Calculated properties

ReCoP (space group Pnma); DFT (PBEsol); ΔE_f -0.44 eV per atom
TiMnGa2 (space group Pmmm); MACE-MPA-0 (machine-learned potential); ΔE_f -0.31 eV per atom
TiSnGe4O12 (space group C2); r2SCAN meta-GGA; ΔE_f -2.04 eV per atom
Ge3Si3N8 (space group Pm); SCAN (remark: doubtful: it includes the strain energy of another functional's geometry); ΔE_f -0.72 eV per atom